Calculated properties

InAl3P4 (space group P-43m), Ba on In's site, an ordered alloy | HSE06 hybrid DFT | shortest Ba–P separation, defect charge +1: 2.89 Å | off-center displacement of Ba (charge state +1): 0.83 Å | shortest Ba–P separation, defect charge 0: 2.87 Å | off-center displacement of Ba (charge state 0): 0.46 Å | shortest Ba–P separation, defect charge -1: 2.87 Å | off-center displacement of Ba (charge state -1): 0.12 Å